DFT results

compound, symmetry, functional, result
YCo₄B₄, P4₂/nmc, r²SCAN, mean Bader basin volume V_Bader of Y 12.3 Å3; mean Bader basin volume V_Bader of Co 10.3 Å3; mean Bader basin volume V_Bader of B 8.2 Å3
SrPuO4, C2/m, r2SCAN+U, mean Bader basin volume V_Bader of Sr 15.7 Å3; mean Bader basin volume V_Bader of Pu 13.6 Å3; mean Bader basin volume V_Bader of O 13.1 Å3
Y2CuAuO4, P-6m2, r²SCAN, mean Bader basin volume V_Bader of Y 12.7 Å3; mean Bader basin volume V_Bader of Cu 19.4 Å3; mean Bader basin volume V_Bader of Au 25.7 Å3; mean Bader basin volume V_Bader of O 14.2 Å3
Ba₂CuWO₆, C2, r2SCAN+U, mean Bader basin volume V_Bader of Ba 22.4 Å3; mean Bader basin volume V_Bader of Cu 9.0 Å3; mean Bader basin volume V_Bader of W 8.4 Å3; mean Bader basin volume V_Bader of O 13.0 Å3
Ba₅InTe₆, C2/m, r2SCAN+rVV10, mean Bader basin volume V_Bader of Ba 29.6 Å3; mean Bader basin volume V_Bader of In 27.1 Å3; mean Bader basin volume V_Bader of Te 53.4 Å3
Ca₃Tl, Fm3̄m, r²SCAN, mean Bader basin volume V_Bader of Ca 20.4 Å3; mean Bader basin volume V_Bader of Tl 69.3 Å3
SrMn₂(PO₄)₂, R3̄, r2SCAN+U, mean Bader basin volume V_Bader of Sr 17.3 Å3; mean Bader basin volume V_Bader of Mn 9.6 Å3; mean Bader basin volume V_Bader of P 2.8 Å3; mean Bader basin volume V_Bader of O 13.8 Å3
Mg₂NbRh₂, Cmmm, r²SCAN, mean Bader basin volume V_Bader of Mg 10.6 Å3; mean Bader basin volume V_Bader of Nb 13.0 Å3; mean Bader basin volume V_Bader of Rh 26.7 Å3
C15H12N2O2, Cc, r2SCAN+rVV10, mean Bader basin volume V_Bader of C 10.2 Å3; mean Bader basin volume V_Bader of H 6.1 Å3; mean Bader basin volume V_Bader of O 15.2 Å3; mean Bader basin volume V_Bader of N 19.4 Å3
La2CuGa4Al3, P-4m2, r²SCAN, mean Bader basin volume V_Bader of La 23.1 Å3; mean Bader basin volume V_Bader of Cu 17.2 Å3; mean Bader basin volume V_Bader of Ga 24.8 Å3; mean Bader basin volume V_Bader of Al 12.1 Å3
Eu₃Pd₂P₄, C2/m, r²SCAN, mean Bader basin volume V_Bader of Eu 18.7 Å3; mean Bader basin volume V_Bader of Pd 20.9 Å3; mean Bader basin volume V_Bader of P 21.1 Å3
La₂MgBi₅, Cmmm, r2SCAN+rVV10, mean Bader basin volume V_Bader of La 23.8 Å3; mean Bader basin volume V_Bader of Mg 10.0 Å3; mean Bader basin volume V_Bader of Bi 36.6 Å3